Computed values

We ran AM05 on PdCu₇In₄ (P3̄m1, #164) and found that its formation energy is 0.0 eV/atom. We ran GGA-PBEsol on a 2D slab of MgC₁₂ (keeping the CdC₁₂ lattice) and found that its density of states within about 0.2 eV of the Fermi level is 0.072 states/eV per atom.